* bare TiN(100), reaction [C6H6N]* + Si2Cl6 → Cl* + [C6H6N]Si(SiCl3)Cl2 at a full inhibitor layer of aniline (bound by aniline → C6H6N* + ½ H2; 4.5 per nm²), 1.78 nm² cell: r2SCAN+rVV10 (remark: not checked against measurements; a higher saddle may lie on the way; its electronic state is in doubt) activation energy from the adsorbed state 2.54 eV
* amorphous HfO₂ surface bearing 6.7 OH groups per nm², reaction C4H11O3Si* + H* → Si(nBu)(OH)3 at a full inhibitor layer of butyltrihydroxysilane (bound by Si(nBu)(OH)3 + OH* → SiC4H11O3* + H2O; 4.2 per nm²), A = 1.19 nm² per cell: r2SCAN+rVV10 (remark: this method missed its lab check on layers' densities and losses; one patch of a glass that a learned potential made; the reference surface relaxed to a lower form) activation energy E_a 0.84 eV, heat of reaction at the DFT energy level (ΔE), to adsorbed products 0.27 eV, reaction energy ΔE, products fully separated 2.53 eV, desorption energy E_des of the gas-phase product 2.26 eV
* amorphous Si3N4 with 4.3 NH2 and 4.3 NH per nm², carrying the product of N-H* + Ru(EtCp)(NC4H4) → N-Ru(EtCp)* + pyrrole, reaction Ru(EtCp)* + H2 → RuH* + EtCpH, 1.16 nm² cell: ωB97M-V//r2SCAN+rVV10 (remark: not checked against measurements; a lower path may exist; its edge-sharing tetrahedra may be unusually reactive; one patch of a glass that a learned potential made; the precursor's own reaction is doubtful; the saddle covers only part of the step; the slab has a lower form) activation energy from the adsorbed state 0.96 eV, transition-state energy relative to the separated reactants 0.84 eV
* clean W(110), reaction MoCl5 → MoCl5* (between the inhibitors) at a full inhibitor layer of 1-octanethiol (bound by OctSH → C8H17S* + ½ H2; 6.1 per nm²), less one molecule per cell,, A = 1.48 nm² per cell: rev-vdW-DF2//r2SCAN+rVV10 (remark: not checked against measurements; the adsorbed precursor is ionized, so this holds only at about one per cell; the inhibitors move aside, over an unknown barrier; the top may be a constrained point on the way into the layer) activation energy from the adsorbed state 0.80 eV
* bare C54 TiSi₂(001) surface, reaction C4H10O3P* + H2O → BuPO3H2 + OH* at a full inhibitor layer of butylphosphonic acid (bound by BuPO3H2 → PC4H10O3* + H*; 3.8 per nm²), A = 1.57 nm² per cell: RPBE//r2SCAN+rVV10 (remark: r2SCAN+rVV10 missed its lab check on layers' densities and losses; includes a rearrangement of the surface; the saddle may be that of another motion; the slab has a lower form) activation energy from the adsorbed state 0.65 eV
* a-WO₃ (4.1 OH nm⁻²), modelling the native oxide of tungsten, bearing the surface product of O-H* + MoO₂Br₂ → O-MoO₂Br* + HBr, reaction MoO2Br* + H2 → MoHOBr(OH)*, A = 1.46 nm² per cell: HSE06-D3(BJ)//r2SCAN+rVV10 (remark: not checked against measurements; one patch of a glass that a learned potential made) activation energy from the adsorbed state 1.44 eV, transition-state energy relative to the separated reactants 1.30 eV, final-state energy with products adsorbed, relative to reactants at infinite separation 0.06 eV
* amorphous SiO2 with 4.1 OH per nm², reaction O-H* + AlH3(NMe3) → O-AlH2(NMe3)* + H2 (AlH3(NMe3) = trihydrido(trimethylamine)aluminium), 1.45 nm² cell: rev-vdW-DF2//r2SCAN+rVV10 (remark: r2SCAN+rVV10 missed its lab check on barriers; one patch of a glass that a learned potential made; the slab has a lower form) activation energy from the adsorbed state 0.45 eV, transition-state energy relative to the separated reactants -0.70 eV
* Si(110), with one H on each top Si atom, reaction Si-H* + Ru(tmm)(CO)3 → Si-Ru(CO)3(tmm·H)* (Ru(tmm)(CO)3 = tricarbonyl(trimethylenemethane)ruthenium), 1.25 nm² cell: r2SCAN+rVV10 (remark: this method missed its lab check on barriers; from a constrained structure, not a true saddle) activation energy from the adsorbed state 1.67 eV, transition-state energy relative to the separated reactants 1.29 eV
* clean Ru(101̄0), reaction Hf(NMe2)4 → Hf(NMe2)3* + NMe2* (Hf(NMe2)4 = tetrakis(dimethylamido)hafnium), A = 0.92 nm² per cell: rev-vdW-DF2//r2SCAN+rVV10 (remark: r2SCAN+rVV10 missed its lab check on barriers; crowded by its periodic images; its electronic state is in doubt; r2SCAN+rVV10's magnetism here may be an artefact) activation energy from the adsorbed state 0.62 eV, transition-state energy relative to the separated reactants -3.49 eV
* Si0.5Ge0.5(100), with OH on each dimer's Si and H on its Ge, on alternate sides of the row, reaction MoO2Cl2 → MoOCl2(H)* + O* (in which the surface's Si-Ge bond parts, with what it took from the surface in brackets, with further changes of bonds), 1.22 nm² cell: HSE06-D3(BJ)//r2SCAN+rVV10 (remark: r2SCAN+rVV10 missed its lab check on barriers; a lower, reacted state exists; one random arrangement of the alloy) activation energy from the adsorbed state 1.07 eV
* amorphous MoO₃ with 4.1 OH/nm² (model of the native oxide on Mo), reaction O-H* + Ru(EtCp)2 → O-Ru(EtCp)* + EtCpH (Ru(EtCp)2 = bis(ethylcyclopentadienyl)ruthenium) at a full inhibitor layer of ethanol (bound by EtOH + OH* → C2H5O* + H2O; 3.4 per nm²), less one molecule per cell,, A = 1.46 nm² per cell: HSE06-D3(BJ)//r2SCAN+rVV10 (remark: not checked against measurements; from a constrained structure, not a true saddle; one patch of a glass that a learned potential made; the adsorbed precursor is ionized, so this holds only at about one per cell) activation energy from the adsorbed state 2.14 eV
* La₂O₃(0001) (hexagonal, hydroxylated, 10.0 OH/nm²), reaction [C4H9S]* + MoCl5 → Cl* + [C4H9S]MoCl4 at a full inhibitor layer of butanethiol (bound by BuSH + OH* → C4H9S* + H2O; 5.8 per nm²), A = 1.20 nm² per cell: HSE06-D3(BJ)//r2SCAN+rVV10 (remark: not checked against measurements; a higher saddle may lie on the way; an unconfirmed saddle; its electronic state is in doubt; the slab has a lower form; the surface has many forms, and lower ones may exist) activation energy from the adsorbed state 2.36 eV
* hydroxylated ZrO₂(1̄11) in the monoclinic phase, with 4.5 bridging OH/nm², reaction O-H* + Ru(EtCp)(dmpd) → O-Ru(EtCp)* + Hdmpd (Ru(EtCp)(dmpd) = (2,4-dimethylpentadienyl)(ethylcyclopentadienyl)ruthenium), A = 1.33 nm² per cell: rev-vdW-DF2//r2SCAN+rVV10 (remark: r2SCAN+rVV10 missed its lab check on barriers) activation energy from the adsorbed state 1.40 eV, transition-state energy relative to the separated reactants 0.56 eV
* bare NiSi(010), in the setting Pnma, whose b is the shortest axis, reaction HfCp(NMe2)3 → C11H22HfN3* + H* (by C-H scission; HfCp(NMe2)3 = (cyclopentadienyl)tris(dimethylamido)hafnium), 1.13 nm² cell: RPBE//r2SCAN+rVV10 (remark: r2SCAN+rVV10 missed its lab check on barriers; crowded by its periodic images; the slab has a lower form) activation energy from the adsorbed state 1.62 eV, transition-state energy relative to the separated reactants 2.50 eV
* amorphous Al₂O₃ surface bearing 7.2 OH groups per nm², reaction Si3H8 → SiH(SiH3)2* + H* (with one of the surface's OH pulled off it and onto the Si in the product's settled form, so that the unit has no bond to the surface), A = 1.11 nm² per cell: HSE06-D3(BJ)//r2SCAN+rVV10 (remark: r2SCAN+rVV10 missed its lab check on barriers; a higher saddle may lie on the way; includes a surface proton's move; one patch of a glass that a learned potential made; the slab has a lower form) activation energy from the adsorbed state 1.54 eV